{"formula": "amorphous SiO2 with a surface OH density of 4.1 nm⁻²", "case": "band of the antisymmetric Si-C stretch of CH3 bonded to Si (mixed with the rock of CH3 bonded to Si; skeletal bend at Si bonded to two C, N and O; one mode per cell) at the reacting site after the step O-H* + SiMe3(NEt2) → O-SiMe2(NEt2)* + CH4, 1.5 nm² supercell", "xc": "rev-vdW-DF2", "remark": "not checked against measurements; one small patch, and a learned potential made the glass; the product may have lower forms", "surface-normal component of the infrared intensity per cell [km/mol]": 0.2}
{"formula": "aminated monoclinic HfO2(001), with 3.8 bridging NH2 and 3.8 bridging OH per nm²", "case": "band of the Hf-O stretch of O bonded to Hf and Mo (mixed with the skeletal bend at Mo bonded to Cl, N and four O; the lower in wavenumber of 2 such; one mode per cell) at the reacting site after the step N-H* + MoO2Cl2 → N-MoO2Cl* + HCl, 1.1 nm² cell", "xc": "DFT (PBEsol)", "remark": "not checked against measurements; the product may have lower forms; less sure, as it couples to atoms that were held; rough, from few k-points", "in-plane infrared intensity Ix + Iy per cell [km/mol]": 30}
{"formula": "(1-102)-oriented α-Al2O3 with a hydroxylated surface (4.1 terminal and 4.1 bridging OH sites/nm²)", "case": "band of the bend of OH bonded to Al and Hf (the higher in wavenumber of 2 such; one mode per cell) at the reacting site after the step O-H* + HfCl4 → O-HfCl3* + HCl, 1.2 nm² supercell", "xc": "DFT (PBEsol)", "remark": "not checked against measurements; the product may have lower forms; rough, from few k-points", "in-plane infrared intensity Ix + Iy per cell [km/mol]": 360}
{"formula": "amorphous InGaZnO4 with a surface OH density of 6.9 nm⁻²", "case": "band of the bend of OH bonded to Ga and In (the higher in wavenumber of 2 such; one mode per cell) at the reacting site before the step O-H* + Si2Cl6 → O-Si(SiCl3)Cl2* + HCl (SiCl3 = trichlorosilyl), 1.2 nm² supercell", "xc": "r2SCAN+rVV10", "remark": "not checked against measurements; one small patch, and a learned potential made the glass", "surface-normal component of the infrared intensity per cell [km/mol]": 8.0}
{"formula": "Si(100)-(2×1):H with one H bonded to each Si of every dimer", "case": "band of the Si-H stretch of SiH bonded to three Si (the higher in wavenumber of 2 such; one mode per cell) at the reacting site after the step Si-H* + Hf(NEt2)4 → Si-Hf(NEt2)3* + HNEt2, 1.2 nm² supercell", "xc": "r2SCAN+rVV10", "remark": "not checked against measurements; the product may have lower forms", "surface-normal component of the infrared intensity per cell [km/mol]": 12}
{"formula": "β-Si3N4(0001) with 6.0 NH2 and 6.0 NH per nm²", "case": "band of the rock of CH3 bonded to N (the 3rd highest in wavenumber of 3 such; 2 modes per cell) at the reacting site after the step N-Hf(NH2)(NMe2)2* + NH3 → N-Hf(NH2)2(NMe2)* + HNMe2 (earlier: Hf(NMe2)4 binds at N-H and loses NMe2 as HNMe2, then NH3 replaces the grafted group's NMe2 with NH2, releasing HNMe2), 1.5 nm² cell", "xc": "r2SCAN+rVV10", "remark": "not checked against measurements; the product may have lower forms", "surface-normal component of the infrared intensity per cell [km/mol]": 0.2}